Calculated properties

## Co at the Σ3 (111)[1-10] symmetric tilt grain boundary (coherent twin) in fcc Cu, substituting for Cu, 3.01 solute atoms per nm²
PBEsol + Landauer transport results
remark: the same calculation in r2SCAN missed its lab check on pure metals' clean boundaries; the solute hardly binds there; the solute's site lies off the boundary plane; the functionals differ widely on the added resistance; what a magnetic solute adds depends strongly on the functional; may not be converged
specific resistance added to the clean boundary's: 0.247 fΩ m²
specific resistance: 0.273 fΩ m²
mean electron reflection probability: 23.4 %
Landauer conductance per area: 0.8542 ×10¹⁵ S/m²

## P occupying Al sites at a symmetric tilt boundary in CsCl-type RuAl (Σ = 5, boundary plane (310), tilt axis [001]), 3.55 solute atoms per nm²
PBEsol + Landauer transport results
remark: the same calculation in r2SCAN missed its lab check on pure metals' clean boundaries; may not be converged
specific resistance added to the clean boundary's: 0.26 fΩ m²
specific resistance: 2.50 fΩ m²
mean electron reflection probability: 76.7 %
Landauer conductance per area: 0.3063 ×10¹⁵ S/m²

## interstitial C at the asymmetric 33.6° grain boundary (-2 -13 5)/(-3 -3 2) (Σ33) in bcc Mo, site ranked 3 of 76 from the most stable by a learned potential, 0.72 solute atoms per nm²
r2SCAN + Landauer transport results
remark: this method missed its lab check on pure metals' clean boundaries
specific resistance added to the clean boundary's: 0.047 fΩ m²
specific resistance: 0.886 fΩ m²
mean electron reflection probability (incident from the (-2 -13 5) grain): 52.2 %
mean electron reflection probability (incident from the (-3 -3 2) grain): 51.5 %
Landauer conductance per area: 0.5851 ×10¹⁵ S/m²

## Cu at the (20-21)[1-210] symmetric tilt grain boundary in hcp Ru, substituting for Ru, 4.18 solute atoms per nm²
r2SCAN + Landauer transport results
remark: this method missed its lab check on pure metals' clean boundaries; may not be converged
specific resistance added to the clean boundary's: 0.197 fΩ m²
specific resistance: 0.663 fΩ m²
mean electron reflection probability: 49.9 %
Landauer conductance per area: 0.7519 ×10¹⁵ S/m²

## interstitial C at the Σ5(310)[001] STGB in CsCl-type NiAl, 3.86 solute atoms per nm²
r2SCAN + Landauer transport results
remark: this method missed its lab check on pure metals' clean boundaries
specific resistance added to the clean boundary's: 0.321 fΩ m²
specific resistance: 0.896 fΩ m²
mean electron reflection probability: 47.3 %
Landauer conductance per area: 0.5277 ×10¹⁵ S/m²

## Al at the Σ5 [001] symmetric tilt grain boundary with (310) boundary plane in fcc Rh, substituting for Rh, 4.38 solute atoms per nm²
PBEsol + Landauer transport results
remark: the same calculation in r2SCAN missed its lab check on pure metals' clean boundaries; may not be converged
specific resistance added to the clean boundary's: 0.193 fΩ m²
specific resistance: 0.736 fΩ m²
mean electron reflection probability: 63.4 %
Landauer conductance per area: 0.8607 ×10¹⁵ S/m²

## C54 TiSi<sub>2</sub> (011) twin boundary with Ru substituting for Ti, 0.88 solute atoms per nm², with a the shortest axis and c the longest
LAK + Landauer transport results
remark: the same calculation in r2SCAN missed its lab check on pure metals' clean boundaries; the solute hardly binds there; the solute's site lies off the boundary plane; may not be converged
specific resistance added to the clean boundary's: 0.399 fΩ m²
specific resistance: 1.21 fΩ m²
mean electron reflection probability: 42.8 %
Landauer conductance per area: 0.3526 ×10¹⁵ S/m²

## Mo at the Σ5 [001] symmetric tilt grain boundary with (210) boundary plane in fcc Ir, substituting for Ir, 6.05 solute atoms per nm²
r2SCAN + Landauer transport results
remark: this method missed its lab check on pure metals' clean boundaries; may not be converged
specific resistance added to the clean boundary's: 0.524 fΩ m²
specific resistance: 0.980 fΩ m²
mean electron reflection probability: 66.8 %
Landauer conductance per area: 0.6815 ×10¹⁵ S/m²